Calculated properties

adsorbed Mo monomer on Ti(0001) stretched biaxially by 1.5%
functional: PBEsol
remark: not checked against measurements; functionals disagree on its spin
Ea (exchange mechanism, adatom with surface atom): 0.370 eV

a single W adatom on Cu(100) with Al in a quarter of its top layer
functional: PBEsol
remark: not checked against measurements; the adatom is metastable, as it's lower once it enters or rearranges the surface; probably depends on the cell's size; functionals disagree on its spin; the added element's arrangement is assumed
Ea (exchange mechanism, adatom with surface atom): 0.323 eV

a single Mo adatom on Ru(0001) with Bi in a quarter of its top layer
functional: PBEsol
remark: not checked against measurements; a lower route may have been missed; the adatom is metastable, as it's lower once it enters or rearranges the surface; the clean slab's structure differs between functionals; the added element's arrangement is assumed
Ea (exchange mechanism, adatom with surface atom): 1.073 eV

single Mo adatom on a pseudomorphic Pd overlayer two atomic layers thick on Mo(110)
functional: RPBE
remark: not checked against measurements; the adatom is metastable, as it's lower once it enters or rearranges the surface; it may sink or react before it hops; the adatom is partly embedded, or the surface buckles under it; probably depends on the cell's size; the added element's arrangement is assumed
Ea (exchange mechanism, adatom with surface atom): 0.403 eV

isolated Ir adatom on Ir(111) with 0.25 ML of Pb substituted into the surface layer
functional: PBEsol
remark: not checked against measurements; the adatom is metastable, as it's lower once it enters or rearranges the surface; it may sink or react before it hops; the added element's arrangement is assumed
Ea (exchange mechanism, adatom with surface atom): 0.686 eV

isolated Rh adatom on Rh(111) with 0.25 ML of Si substituted into the surface layer
functional: r2SCAN+rVV10
remark: not checked against measurements; the program warned about an electronic state; the slab's magnetism may be an artefact; the added element's arrangement is assumed
Ea (exchange mechanism, adatom with surface atom): 0.900 eV